First-principles data

[r2SCAN+rVV10] Cs2SiCl2F4 in I4/mmm (remark: doubtful: it includes the strain energy of another functional's geometry): ΔE_mix vs. Fm-3m Cs2SiF6 and Fm-3m Cs2SiCl6 = 5.599 meV per atom